Calculated properties

SnGe4Pb [Imm2], at 3 GPa | PBEsol+D3(BJ) | density of states N(E) averaged over approximately EF ± 0.2 eV 0.146 states/eV per atom
HfIr4Al3 [P4/mmm] | HISS | density of states N(E) averaged over approximately EF ± 0.2 eV 0.197 states/eV per atom
Ge2S2SeTe [P3m1] | DFT-PBEsol | density of states N(E) averaged over approximately EF ± 0.2 eV 0.419 states/eV per atom
tetragonal TaAu2 [I4/mmm, no. 139] | DFT-r2SCAN | density of states N(E) averaged over approximately EF ± 0.2 eV 0.605 states/eV per atom | Fermi velocity averaged over the Fermi surface 4.225 10⁵ m/s | Drude ħω_p (rms average over x, y and z) 4.348 eV | unscreened plasma energy in the basal plane 4.316 eV | Drude ħω_p (c-axis component) 4.412 eV | ⟨ρλ⟩ (orientational average) 13.30 10⁻¹⁶ Ω m²
tetragonal Hf2TaAl [P4/mmm, no. 123] | rev-vdW-DF2 | density of states N(E) averaged over approximately EF ± 0.2 eV 1.109 states/eV per atom | Fermi velocity averaged over the Fermi surface 2.819 10⁵ m/s
Nb3In [Pm-3n], at 12 GPa | optB88-vdW | density of states N(E) averaged over approximately EF ± 0.2 eV 1.458 states/eV per atom
trigonal CoPdSn2 [P-3m1, no. 164], using the CoCuSn2 cell parameters | DFT-r2SCAN | density of states N(E) averaged over approximately EF ± 0.2 eV 0.547 states/eV per atom | Fermi velocity averaged over the Fermi surface 6.287 10⁵ m/s | Drude ħω_p (rms average over x, y and z) 6.197 eV | unscreened plasma energy in the basal plane 6.984 eV | Drude ħω_p (c-axis component) 4.200 eV | ⟨ρλ⟩ (orientational average) 9.118 10⁻¹⁶ Ω m²
trigonal Li2Al2SeTe3 [P3m1, no. 156] | rVV10 | density of states N(E) averaged over approximately EF ± 0.2 eV 0.955 states/eV per atom
cubic IrRhZnAl [F-43m, no. 216], biaxial ε∥ = -1.6%, (110) plane | optB88-vdW | density of states N(E) averaged over approximately EF ± 0.2 eV 0.257 states/eV per atom | Fermi velocity averaged over the Fermi surface 8.936 10⁵ m/s | strain energy 8.812 meV atom⁻¹ | ⟨σ∥⟩ (tension positive) -6.622 GPa
tetragonal Rh2ZnAl [P4/mmm, no. 123] | DFT-HSE06 | density of states N(E) averaged over approximately EF ± 0.2 eV 0.239 states/eV per atom | Fermi velocity averaged over the Fermi surface 8.521 10⁵ m/s | G_VRH 106.4 GPa | aggregate Young's modulus Y (VRH) 271.5 GPa | C11 335.2 GPa | C12 137.2 GPa
tetragonal NbCoGa2 [P4/mmm, no. 123] | DFT-PBEsol | density of states N(E) averaged over approximately EF ± 0.2 eV 0.525 states/eV per atom | Fermi velocity averaged over the Fermi surface 4.057 10⁵ m/s | spin polarisation in the vicinity of the Fermi level 16.94 % | maximum spin magnetic moment on a single atom 0.349 Bohr magnetons
hexagonal ZrNiCuAl [P-6m2, no. 187] | HISS | density of states N(E) averaged over approximately EF ± 0.2 eV 0.487 states/eV per atom
BaLaAgO4 [I4mm] | DFT-PBEsol | density of states N(E) averaged over approximately EF ± 0.2 eV 0.242 states/eV per atom
rhombohedral Nb2RuMo4 [R3m, no. 160] | MS-PBEl | density of states N(E) averaged over approximately EF ± 0.2 eV 0.703 states/eV per atom
monoclinic TaMo3CN [Cm, no. 8] | DFT (LDA) | density of states N(E) averaged over approximately EF ± 0.2 eV 0.566 states/eV per atom
SnGe4 [R3m], +1.6% uniaxial strain along [0001] | revTPSS | density of states N(E) averaged over approximately EF ± 0.2 eV 0.056 states/eV per atom
cubic MgSc3O [Pm-3m, no. 221], +1.5% shear, axes [110] and [001] | DFT-PBEsol | density of states N(E) averaged over approximately EF ± 0.2 eV 0.559 states/eV per atom | strain energy 0.945 meV atom⁻¹ | shear stress τ 1.146 GPa
monoclinic Ti2WMoC4 [P2/m, no. 10] | r²SCAN-L | density of states N(E) averaged over approximately EF ± 0.2 eV 0.319 states/eV per atom
L12 TiIr3 [Pm-3m] | rev-vdW-DF2 | density of states N(E) averaged over approximately EF ± 0.2 eV 0.679 states/eV per atom | Fermi velocity averaged over the Fermi surface 4.886 10⁵ m/s
tetragonal ZrIr2Zn [P4/mmm, no. 123], biaxial ε∥ = -0.75%, (110) plane | DFT (LDA) | density of states N(E) averaged over approximately EF ± 0.2 eV 0.213 states/eV per atom | Fermi velocity averaged over the Fermi surface 5.832 10⁵ m/s | strain energy 2.711 meV atom⁻¹ | ⟨σ∥⟩ (tension positive) -3.412 GPa
tetragonal Cs2AuCdI [P4/nmm, no. 129] | DFT-r2SCAN | density of states N(E) averaged over approximately EF ± 0.2 eV 0.277 states/eV per atom
RuPt3 [Pmmm] | DFT (LDA) | density of states N(E) averaged over approximately EF ± 0.2 eV 1.342 states/eV per atom | Fermi velocity averaged over the Fermi surface 3.339 10⁵ m/s
TiRu2AgAl2 [Cmmm] | DFT-PBEsol | density of states N(E) averaged over approximately EF ± 0.2 eV 0.541 states/eV per atom | Drude ħω_p (rms average over x, y and z) 4.253 eV | ⟨ρλ⟩ (orientational average) 12.19 10⁻¹⁶ Ω m²
tetragonal ZrTi2Ru [P4/mmm, no. 123] | rev-vdW-DF2 | density of states N(E) averaged over approximately EF ± 0.2 eV 0.978 states/eV per atom | Fermi velocity averaged over the Fermi surface 3.352 10⁵ m/s
tetragonal Si5CGe4 [I-4m2, no. 119], at a pressure of 3 GPa | LDA+SOC | density of states N(E) averaged over approximately EF ± 0.2 eV 0.067 states/eV per atom
LaIr3Pt2 [P6/mmm] | DFT-r2SCAN | density of states N(E) averaged over approximately EF ± 0.2 eV 0.767 states/eV per atom | Drude ħω_p (rms average over x, y and z) 4.985 eV | unscreened plasma energy in the basal plane 4.925 eV | Drude ħω_p (c-axis component) 5.103 eV | ⟨ρλ⟩ (orientational average) 10.07 10⁻¹⁶ Ω m² | product of resistivity and electron mean free path in the ab plane 10.22 10⁻¹⁶ Ω m²
tetragonal WNi3Mg2 [P4/mmm, no. 123] | WC+SOC | density of states N(E) averaged over approximately EF ± 0.2 eV 0.585 states/eV per atom
rhombohedral YTaC2 [R-3m, no. 166] | TM | density of states N(E) averaged over approximately EF ± 0.2 eV 0.168 states/eV per atom | Fermi velocity averaged over the Fermi surface 5.359 10⁵ m/s
tetragonal NiCuIn4 [P4/mmm, no. 123], at a pressure of 1.5 GPa | DFT-r2SCAN | density of states N(E) averaged over approximately EF ± 0.2 eV 0.333 states/eV per atom
cubic Mg3GaC [Pm-3m, no. 221] | DFT-r2SCAN | density of states N(E) averaged over approximately EF ± 0.2 eV 0.326 states/eV per atom | Drude ħω_p (rms average over x, y and z) 6.002 eV | ⟨ρλ⟩ (orientational average) 11.94 10⁻¹⁶ Ω m²
trigonal HfNb2C3 [P-3m1, no. 164] | vdW-DF2 | density of states N(E) averaged over approximately EF ± 0.2 eV 0.309 states/eV per atom
monoclinic Mg2La2Au2Si3Ge [C2, no. 5] | vdW-DF-cx | density of states N(E) averaged over approximately EF ± 0.2 eV 0.407 states/eV per atom